Computed values

compound; system; functional; remark; distance from adsorbate F to the bonded surface Zn atom [Å]; distance from adsorbate F to the bonded surface In atom [Å]; height h above the top non-H atom of the adsorbate-free slab [Å]
clean amorphous InGaZnO4 surface; F atom (bonded to Zn and In of the surface) of reacted HF (split into F (on In and Zn) and H (on O)), coverage 0.86 per nm²; r²SCAN+rVV10; "one small patch, and a learned potential made the glass; other products may be lower"; 2.06; 2.13; -2.3